First-principles data

AgBr4H2Rb (space group I222) | r²SCAN+D3(BJ)-ATM | ΔH_f: -0.88 eV/atom
AsH2Rb4SbSn2 (space group Pm) | HSE06 | ΔH_f: -0.34 eV/atom
ordered Ta0.25Nb0.75N (space group Pmm2) | PBEsol | ΔH_f: -1.34 eV/atom
HfO6Sr2Ti (space group I4/m) | SevenNet-0 (machine-learned potential) | ΔH_f: -3.30 eV/atom
Ba2CaSr6 (space group C2/m) | r²SCAN+SOC (remark: doubtful: it includes the strain energy of another functional's geometry) | ΔH_f: 0.02 eV/atom
Cd3MgS3Se (space group P3m1) | PBEsol | ΔH_f: -0.80 eV/atom
Al6Sc2Zr (space group P6/mmm) | HSE06 (remark: doubtful: it includes the strain energy of another functional's geometry) | ΔH_f: -0.52 eV/atom
As4CdSi2Zn (space group I-4) | LDA | ΔH_f: -0.10 eV/atom